Pd3InSi4 (space group C2/m) by r2SCAN meta-GGA → volume 17.4 Å³/atom
NdCo2Ge2 (space group I4/mmm) by r2SCAN meta-GGA → energy of formation -0.55 eV/atom
Ca3NbO5 (space group P21/c) by r2SCAN meta-GGA → volume 13.1 Å³/atom
NaRuAlH6 (space group F-43m) by r2SCAN meta-GGA → volume 9.0 Å³/atom
Ni2ZrTe3 (space group P21/m) by the RPA on a reaction (on r2SCAN's orbitals) → energy given off on taking up solid S by the RPA 1.49 eV per S atom
beta-CuI (space group P-3m1) by r2SCAN+rVV10 → energy of formation -0.18 eV/atom; vs measured: CuI (marshite, F-43m): formation enthalpy = -67.8 kJ/mol (298 K)
cubic ScN by the RPA on formation and cohesion (on r2SCAN's orbitals) → formation energy by the RPA -2.10 eV per atom, cohesive energy by the RPA 6.45 eV per atom; vs measured: formation enthalpy = -284.5 kJ/mol (single crystal, 298 K), cohesive energy = 6.7 eV per atom (rock-salt)
ScCoBi7 (space group P63/mmc) by r2SCAN+rVV10 → energy of formation 0.05 eV/atom
W10O3N15 (space group Cm) by HSE06 hybrid DFT → volume 10.2 Å³/atom
RbLiCl2 (space group P41212) by PBE0 → energy of formation -2.00 eV/atom
YZnGaO4 (space group C2/c) by r2SCAN meta-GGA → energy of formation -2.59 eV/atom
Fe2RuPd(331) surface (space group Fm-3m) by r2SCAN meta-GGA → work function 4.56 eV
Mn13Pd7Zn (space group C2) by r2SCAN meta-GGA → net moment 0.00 μB/atom
NaCaAuHgAs2 (space group P21/m), start: HSE06 by G₀W₀@HSE06 with spin-orbit coupling → margin of the class by G0W0 0.26 eV
K2BC3N3 (space group Fdd2) by HSE06 hybrid DFT → theoretical band gap 3.44 eV
Cr6Ga3CN2 (space group P6322) by r2SCAN meta-GGA → energy of formation -0.34 eV/atom